HO₂⁻-mediated oxidation of the Si-Si bond of SiF₃-Si(SiH₃)₂GeH₃ (cluster model for SiGe) in water (stepwise oxidative pathway, 1 M etchant, 3 added explicit waters) was studied in r2SCAN-D4/SMD//B3LYP-D4 (remark: this method missed its lab check; the change with temperature is unreliable), where its log10 of the Eyring rate constant per bond (s⁻¹) at 80 °C and 1 M etchant equals 7.8.

Within DD-PBE0 on HSE06 geometries, substitutional Al on the Si site next to substitutional B on the Si site in hafnon (HfSiO₄) (charge -1, spin 1/2, about Cs symmetry, nucleus: Hf with 8 O at 2.07 to 2.31 Å, 2.31 Å from the atom with the most spin) is found to have a net unpaired spin inside the atomic Voronoi polyhedron of -0.007 electrons.

The reaction Ga (second layer) + Ge (top layer) → Ga (top layer) + Ge (second layer) (direct exchange between the top two layers; the two bonded atoms swap places directly, with no adatom or vacancy to help) on unpassivated, adsorbate-free Ge(001) surface, 2×1 (2.56 nm² surface cell) was studied in RPBE//r2SCAN+rVV10 (remark: not checked against measurements), where its reverse barrier (largest rise from a minimum to a saddle) equals 1.21 eV.

Within DD-PBE0 on HSE06 geometries, substitutional N on the O site next to substitutional Si on the Zr site in monoclinic ZrO₂ (P2₁/c, monoclinic) (charge +2, spin 1/2, on the O site with 3 Zr at a mean 2.09 Å, about C1 symmetry, nucleus: O with 3 Zr at 2.05 to 2.13 Å, 2.66 Å from the atom with the most spin) is found to have an isotropic part of the ¹⁷O hyperfine tensor of -12.8 MHz, an axial component of the ¹⁷O hyperfine tensor, (A∥ − A_iso)/2 of -3.14 MHz, a quadrupolar coupling constant χ of oxygen-17 of -0.85 MHz and a net unpaired spin inside the atomic Voronoi polyhedron of 0.020 electrons.

Within r2SCAN, N on O's site next to a vacancy of Al in rhombohedral LaAlO3 (R-3c) (charge +2, C1 symmetry, local vibrational mode: the 3rd highest of 3 found about its light atoms) is found to have a mode kinetic energy fraction on O at 1.27 Å from the defect's N of 0.41, a mode kinetic energy fraction on O at 1.26 Å from the defect's N of 0.40 and a fraction of the mode's kinetic energy localized on the defect's N atom of 0.17.

fluorine incorporated in place of oxygen in an amorphous oxide of In, Ga and Zn in the atomic ratio 3:1:2 (fluorine incorporated as fluoride, bridging two indium atoms at 2.08 and 2.20 Å, defect charge +1) was studied in r2SCAN (remark: a learned potential made the glass), where its maximum harmonic wavenumber ν̃_max of the defect atoms, host held fixed equals 447 cm-1 and its net Bader charge of that fluorine atom equals -0.80 e.

missing oxygen atom in amorphous In-Ga-Zn oxide with In, Ga and Zn in the atomic ratio 2:1:1 (independent structural model 3 with 171 atoms) was studied in r2SCAN + transition-state theory (remark: a learned potential made the glass; not checked against measurements), where its log10 of the diffusion pre-exponential factor D0 in cm²/s, charge state +2, 100 to 400 °C equals 0.0.

C on Si's site next to interstitial Fe in diamond cubic Si (Fd-3m) (net spin 3 μB at charge +1 and 2 μB at charge 0, in a metastable form at charge +1) was studied in DD-r2SCAN (remark: the pair isn't bound at some charges), where its generalised configuration coordinate offset ΔQ between the +1 and 0 charge states equals 1.17 amu^½ Å and its largest single-atom relaxation between charge states +1 and 0 equals 0.11 Å.

Within PBEsol with a finer k-mesh on r2SCAN+rVV10 geometries, the short-circuited Cr/PbZr₀.₅Ti₀.₅O₃/Cr heterostructure (tetragonal P4mm film, all layers (001)-oriented) (17 cation planes thick, ending in PbO, ordered alloy, bcc Cr strained to fit the film, abrupt single-domain model) (remark: the same calculation in HSE06 missed its lab check; sensitive to spin; a band edge is near the Fermi level in r2SCAN+rVV10, so carriers may spill into the film; electrons in the film probably pin an interface's barrier) is found to have an n-type Schottky barrier with polarisation pointing away from the interface of 0.18 eV, a Φn (P pointing toward the interface) of 0.25 eV, an EF − EV at the interface that the polarisation points away from of 2.22 eV and a depth of the valence-band maximum below the electrode Fermi level (P toward the interface) of 2.14 eV.

Within r2SCAN+rVV10, the etch step *WOF + *F → WOF2(g) (the W is an adatom, and takes F from the terrace) on W(110) with 0.9 F per nm² on its terrace (1.13 nm² cell) is found to have a ΔE_ZPE for the activation barrier of 0.00 eV.

An O atom (bonded to 2 In and 2 Ga at 1.89 to 2.27 Å) in amorphous In-Ga-O with In:Ga = 1:1 (sample 5, generated by quenching, no defect introduced) was studied in r2SCAN with semicore states (remark: such values missed their lab check; a learned potential made the glass), where its ¹⁷O QCC (C_Q) equals -3.16 MHz.

Ge (Fd-3m) with Mg on 3.12% of the Ge sites (1.4×10²¹ cm⁻³) (periodic array of neutral dopants, at the undoped r2SCAN lattice, no spin-orbit coupling, conduction band edge taken at L) was studied in TASK on r2SCAN geometries (remark: the same calculation in HSE06 missed its lab check; the band edge that is followed isn't the host's outermost in this method), where its calculated hole-induced band gap change in the pristine host (jellium model, equal carrier density) equals 0.033 eV.

Within rev-vdW-DF2, the band of the Ga-N stretch of NH2 bonded to Ga (mixed with the antisymmetric Ga-N stretch of NH bonded to three Ga; 6 modes per cell) on saturated GaN(10-10) with one Ga–NH₂ bond per topmost Ga and one N–H bond per topmost N (cell area 1.0 nm²) is found to have a mean bond distance of the stretching bonds of 1.904 Å.

an O vacancy near the interface of SiO2 on 4H-SiC(1-100) (5.5 Å into the amorphous SiO2 from interface 1, at a site bonded to 2 Si) was studied in HSE06 (remark: one site in one model; a metastable level; this method missed its lab check), where its (+1/0) charge transition level above the VBM of amorphous SiO₂ equals 2.54 eV and its depth of the (+1/0) defect level below the conduction band edge of amorphous SiO₂ equals 4.93 eV.

Within LAK on r2SCAN geometries, an O atom (bonded to 3 In and 1 Zn; 3.24 Å from the defect) at interstitial H (charge -1; as a hydroxyl; nearest metals Zn at 2.5 Å, In at 2.6 Å, In at 2.6 Å, Zn at 2.7 Å and In at 2.9 Å) in amorphous In-Zn oxide (In:Zn = 2:1) (remark: such values missed their lab check; a learned potential made the glass; it may ionize in a larger cell; metals trap two of the electrons, and in HSE06 such forms are almost never as stable as charge +1; includes a lasting rearrangement of the glass) is found to have a ¹⁷O QCC (C_Q) of 1.68 MHz.

Within DD-r2SCAN, substitutional Mg on the Si site next to a Si-on-C antisite defect in 4H-SiC (on the hexagonal site of Si and the quasi-cubic site of C, magnetic moment 2 μB at charge +2 and 1 μB at charge +1, metastable configuration at charge +2) (remark: it has rearranged away from the named sites; one charge is never the lowest (negative U); from an extrapolated curve; such barriers missed their lab check, and real ones can be far lower) is found to have a ΔEb for electron capture, q = +2 (classical, from potential energy curves along the configuration coordinate) of 1.72 eV.